First-principles data

| formula | space group | system | method | remark | result | lab value |
|---|---|---|---|---|---|---|
| WMo15 | Cmmm | neutral H interstitial, 32-atom cell, W-rich | r2SCAN meta-GGA | - | formation energy 0.63 eV | - |
| BaO | P63/mmc | (10-10) surface, 11.7 Å film | r2SCAN meta-GGA | - | theoretical bandgap energy 2.07 eV | bulk BaO (NaCl structure, Fm-3m): band gap = 3.98 eV (2 K, direct, at X) |
| Hf2IrCo2 | - | slab cut parallel to the (100) plane, thickness t ≈ 10 Å (ordered-cell indices), Ru substitution at the outermost Co sites | r2SCAN meta-GGA | - | work function Φ 3.84 eV | - |
| Sc4Ag2ZnGa | R-3m | - | HSE06 hybrid DFT | doubtful: it includes the strain energy of another functional's geometry | E_f -0.42 eV/atom | - |
| Sr2CaPd3Sb4 | P-4m2 | Sb_Pd^{0} (5-fold site), 30-atom host supercell | HSE06 hybrid DFT | - | DOS near EF (about ±0.4 eV) 0.347 states/eV per atom | - |
| In3GaAl4As8 | Cm | neutral In vacancy (site 3 of 3), 32-atom cell | DFT (PBEsol) | doubtful | M_tot per cell 0.078 μB; maximum site-projected spin moment 0.015 μB | - |
| HfZrMoN3 | P63mc | Sn_Mo, substituted fraction x = 1/8 | N12 | - | DOS near EF (about ±0.4 eV) 0.474 states/eV per atom | - |
| MoPAs | C2/m | (110) surface, 11.8 Å film | r2SCAN+SOC | - | DOS near EF (about ±0.2 eV) 0.454 states/eV per atom | - |